Simulation summary

We ran r²SCAN with HSE06 band edges on S_N in monoclinic Sr2VN3 (C2/c, #15) (site 8f at 0.22 0.34 0.37) (remark: further charges may be stable) and found that its full width at half maximum of the emission band at 300 K for hole capture at charge 0 is 0.46 eV.
We ran r²SCAN on a (100) slab of tetragonal Ba2SrBN3 (P4/mmm, #123) (top layer half a layer of Ba2N, then SrBN2, from the bulk band edges) (remark: The ionisation energy lies outside the usual range, so it may be wrong) and found that its ionization potential is 1.37 eV.